Calculated properties

Compound  Space group  Case  Functional  Remark  Result  expt.
Al2GeTe  I-42d, No. 122  temperature: 300, mass of: Al, mass: 69.7  Boltzmann equation in r2SCAN+rVV10, with Al's mass set to 69.7  -  mean lattice thermal conductivity at 300 K by the Boltzmann equation in r2SCAN, with one element's mass changed 13.86 W/(m K); lattice thermal conductivity in its best direction at 300 K by the Boltzmann equation in r2SCAN, with one element's mass changed 14.06 W/(m K); lattice thermal conductivity in its worst direction at 300 K by the Boltzmann equation in r2SCAN, with one element's mass changed 13.45 W/(m K); ratio of the best direction's lattice thermal conductivity to the worst's at 300 K by the Boltzmann equation in r2SCAN, with one element's mass changed 1.05; mean lattice thermal conductivity with one isotope of each element at 300 K by the Boltzmann equation in r2SCAN, with one element's mass changed 14.23 W/(m K); mean width of the phonons, as a share of their frequency, at 300 K by the Boltzmann equation in r2SCAN, with one element's mass changed 0.79 %  -
chalcopyrite ZnSnP2  I-42d, No. 122  -  r2SCAN+rVV10  -  calculated band gap 1.28 eV  band gap = 1.45 eV (chalcopyrite, 300 K, direct, undoped)
NbTcBe4  P6_3mc, No. 186  -  DFT-r2SCAN  -  volume 10.5 Å³ per atom  -
SrMg3GeN4  Cm  -  DFT-r2SCAN  -  lattice thermal conductivity in its best direction at 300 K by the Boltzmann equation in r2SCAN 12.98 W/(m K)  -
cubic antiperovskite Ca3SbN  -  -  phonons at Γ and the response to a field (r2SCAN+rVV10)  -  static permittivity, as AMSET was given it 22.3; polar phonon's effective energy 38 meV  -
Sb3Te2  P-3m1, No. 164  wavelength: 633, thickness: 10  DFT-r2SCAN  -  share of sunlight that a flat surface absorbs 27 %; transmittance of daylight through a film 10 nm thick 9 %; width of the hyperbolic range of photon energy 0.00 eV; contrast of the reflectance between polarisations at 633 nm 1 points  -
La3Mg7Sn4  C2/m, No. 12  -  DFT-r2SCAN  -  magnetic moment 0.00 μB per atom  -
V3GaN  Cmcm, No. 63  -  DFT-r2SCAN  the magnetic order is undecided  magnetic moment 0.00 μB per atom  -
BaHgO2  R-3m, No. 166  -  r2SCAN+rVV10  -  magnetic moment 0.00 μB per atom  -
CdInSbTe  R3m, No. 160  (01-15) slab  DFT-r2SCAN  may be polar  surface energy 0.49 J/m²  -
Y3VO6  Cmc2_1, No. 36  (100) slab  DFT-r2SCAN  -  surface energy 1.28 J/m²  -
CaMgO2  P-4m2, No. 115  -  DFT-HSE06  -  calculated least direct gap 4.95 eV; density 2.74 g/cm³; energy above competing phases 237 meV/atom  -